DFT results

With r2SCAN+rVV10, from the optical spectrum, we obtain for orthorhombic BiIn2Te3 (Immm) a free-carrier plasma frequency ω_p of 4.32 eV.
With r2SCAN+rVV10, from the optical spectrum, we obtain for trigonal HgSb2 (P-3m1) a free-carrier plasma frequency ω_p of 5.80 eV.
With r2SCAN, from the optical spectrum, we obtain for tetragonal MnCo2Ga4 (P4/mmm) a free-carrier plasma frequency ω_p of 1.95 eV.
Calculations on Pr12Ni6Sb (Im-3) with r2SCAN, from the optical spectrum yield a free-carrier plasma frequency ω_p of 1.93 eV.
With r2SCAN, from the optical spectrum, we obtain for TmIr3B2 (P6/mmm) a free-carrier plasma frequency ω_p of 4.41 eV.
With r2SCAN, from the optical spectrum, we obtain for Fe6Ga2C (P4/mmm) a free-carrier plasma frequency ω_p of 2.72 eV.
Calculations on Bi2Ir2O7 (Fd-3m) with r2SCAN, from the optical spectrum yield a free-carrier plasma frequency ω_p of 2.72 eV.
Calculations on cubic ErMnNi4 (F-43m) with r2SCAN, from the optical spectrum yield a free-carrier plasma frequency ω_p of 3.64 eV.
With r2SCAN, from the optical spectrum, we obtain for cubic PrThPd6 (Fm-3m) a free-carrier plasma frequency ω_p of 4.28 eV.
Calculations on KTa2Te4 (C2/m) (wavelength: 1550, thickness: 10) with r2SCAN, from the optical spectrum yield a free-carrier plasma frequency ω_p of 1.67 eV.
With r2SCAN+rVV10, from the optical spectrum, we obtain for rhombohedral Ta7W (R-3m) a free-carrier plasma frequency ω_p of 7.75 eV.
With r2SCAN+rVV10, from the optical spectrum, we obtain for hexagonal MnFeAl (P63/mmc) a free-carrier plasma frequency ω_p of 5.16 eV.
Calculations on Mo6Fe7 (R-3m) with r2SCAN, from the optical spectrum yield a free-carrier plasma frequency ω_p of 2.04 eV.
Calculations on rhombohedral Ca2RhCu3 (R-3m) with r2SCAN, from the optical spectrum yield a free-carrier plasma frequency ω_p of 4.07 eV.
Calculations on monoclinic V5Te8 (C2/m) with r2SCAN+rVV10, from the optical spectrum yield a free-carrier plasma frequency ω_p of 1.17 eV.
Calculations on orthorhombic Rh13Pt3 (Amm2) with r2SCAN, from the optical spectrum yield a free-carrier plasma frequency ω_p of 7.62 eV.
With r2SCAN+rVV10, from the optical spectrum, we obtain for orthorhombic La4As3S (Cmmm) a free-carrier plasma frequency ω_p of 3.33 eV.
With r2SCAN, from the optical spectrum, we obtain for tetragonal BaAgIn2Sn (I4mm) a free-carrier plasma frequency ω_p of 3.69 eV.
With r2SCAN, from the optical spectrum, we obtain for hexagonal MgRh6As4 (P-6m2) a free-carrier plasma frequency ω_p of 2.84 eV.
With r2SCAN, from the optical spectrum, we obtain for hexagonal TiVGeC (P63mc) a free-carrier plasma frequency ω_p of 4.37 eV.
Calculations on monoclinic Y2NiZn (P21/m) with r2SCAN, from the optical spectrum yield a free-carrier plasma frequency ω_p of 3.05 eV.
With r2SCAN, from the optical spectrum, we obtain for orthorhombic Zr3Rh5 (Cmcm) a free-carrier plasma frequency ω_p of 2.78 eV.
Calculations on rhombohedral Ti5CN4 (R-3m) with r2SCAN, from the optical spectrum yield a free-carrier plasma frequency ω_p of 6.48 eV.
With r2SCAN, from the optical spectrum, we obtain for Co2CuGe2 (Pmma) a free-carrier plasma frequency ω_p of 4.77 eV.
With r2SCAN+rVV10, from the optical spectrum, we obtain for orthorhombic Hf4CN (Cmmm) a free-carrier plasma frequency ω_p of 4.28 eV.
Calculations on hexagonal Co4Ni3 (P63/m) with r2SCAN+rVV10, from the optical spectrum yield a free-carrier plasma frequency ω_p of 6.26 eV.
With r2SCAN, from the optical spectrum, we obtain for orthorhombic YPdGa (Pnma) a free-carrier plasma frequency ω_p of 3.78 eV.
Calculations on Ge2Te3 (P-31m) with r2SCAN, from the optical spectrum yield a free-carrier plasma frequency ω_p of 2.96 eV.
Calculations on CaPtGe (Pnma) with r2SCAN, from the optical spectrum yield a free-carrier plasma frequency ω_p of 4.08 eV.
With r2SCAN, from the optical spectrum, we obtain for sillenite-type Bi12AlO20 a free-carrier plasma frequency ω_p of 1.03 eV.
With r2SCAN+rVV10, from the optical spectrum, we obtain for hexagonal ZrCo3B2 (P6/mmm) a free-carrier plasma frequency ω_p of 4.68 eV.
With r2SCAN, from the optical spectrum, we obtain for hexagonal Y5Si3C (P63/mcm) a free-carrier plasma frequency ω_p of 1.95 eV.